{"compound": "PdNiSn", "space_group": "P4/nmm, tetragonal", "method": "r2SCAN+rVV10", "formation enthalpy [eV per atom]": -0.31}
{"compound": "ZrTi₂MoGe₂", "space_group": "P4mm, tetragonal", "method": "AM05", "formation enthalpy [eV per atom]": -0.54}
{"compound": "AgBiSe", "space_group": "Pnma", "method": "DFT (PBEsol)", "formation enthalpy [eV per atom]": -0.02}
{"compound": "VNO", "space_group": "I4₁md, tetragonal", "method": "r2SCAN meta-GGA", "formation enthalpy [eV per atom]": -1.52}
{"compound": "Hf₂CN₄", "space_group": "P-3m1, trigonal", "method": "DFT (PBEsol)", "formation enthalpy [eV per atom]": -1.18}
{"compound": "InAg4Sn", "space_group": "C2/m", "method": "PET-OMat-S (machine-learned potential)", "formation enthalpy [eV per atom]": -0.02}
{"compound": "ZrTi₃Ta₄Si₄", "space_group": "Amm2, orthorhombic", "method": "DFT (PBEsol)", "remark": "doubtful: it relaxed to a cell whose proportions differ from the given one's by over 8%", "formation enthalpy [eV per atom]": -0.60}
{"compound": "BaVNiAs2", "space_group": "I-4m2", "method": "r2SCAN meta-GGA", "formation enthalpy [eV per atom]": -0.89}
{"compound": "Zn₄CdS₅", "space_group": "I-4m2, tetragonal", "method": "HSE06 hybrid DFT", "remark": "doubtful: it includes the strain energy of another functional's geometry", "formation enthalpy [eV per atom]": -0.93}
{"compound": "CdSnF₆", "space_group": "P312, trigonal", "method": "PET-MAD-S 1.6 (machine-learned potential)", "formation enthalpy [eV per atom]": -2.66}
{"compound": "TaRu₂Cu", "space_group": "Fm-3m, cubic", "method": "BEEF-vdW", "formation enthalpy [eV per atom]": -0.10}
{"compound": "HfFeIrAl", "space_group": "F-43m, cubic", "method": "DFT-LDA", "formation enthalpy [eV per atom]": -0.82}
{"compound": "Ti₆RuAlC₄", "space_group": "P-6m2, hexagonal", "method": "DFT (PBEsol)", "formation enthalpy [eV per atom]": -0.79}
{"compound": "NbW", "space_group": "Cmme, orthorhombic", "method": "HSE06 hybrid DFT", "remark": "doubtful: it includes the strain energy of another functional's geometry", "formation enthalpy [eV per atom]": -0.03}
{"compound": "Ga₂S₂Te", "space_group": "I4₁md, tetragonal", "method": "WC", "formation enthalpy [eV per atom]": -0.59}
{"compound": "BaZn₂Sb", "space_group": "P4mm, tetragonal", "method": "HSE06 hybrid DFT", "formation enthalpy [eV per atom]": -0.29}